Ti0.42Ta0.4Si0.11Ba0.07O2.13 glass by DFT (r2SCAN) (remark: a learned potential made the glass) -> static dielectric constant 18.3
amorphous Zn42In29Mg29 oxide by DFT (r2SCAN) (remark: a learned potential made the glass) -> static dielectric constant 12.9
Ti0.59Hf0.25Zr0.1Al0.06O1.97 glass by r2SCAN with HSE06's shift (remark: a learned potential made the glass) -> calculated Tauc gap 4.09 eV, refractive index at 633 nm 2.310
Si0.5Sr0.2Ca0.16Y0.14O1.57 glass by DFT (r2SCAN) (remark: a learned potential made the glass) -> static dielectric constant 9.53
amorphous In59Ga30Ge11 oxide by DFT (r2SCAN) (remark: a learned potential made the glass) -> static dielectric constant 13.8
Ta0.67Zr0.26Al0.07O2.3 glass by r2SCAN with HSE06's shift (remark: a learned potential made the glass) -> calculated Tauc gap 4.78 eV, refractive index at 633 nm 2.114
Al0.36Hf0.36Ti0.28O1.82 glass by r2SCAN+rVV10 (remark: a learned potential made the glass) -> density 6.120 g/cm³, Young's modulus 156 GPa, mean coordination of the cations 5.71, mean bond length 1.983 Å, formation energy -3.44 eV/atom
Al0.5B0.5O1.5 glass by DFT (r2SCAN) (remark: a learned potential made the glass) -> static dielectric constant 6.18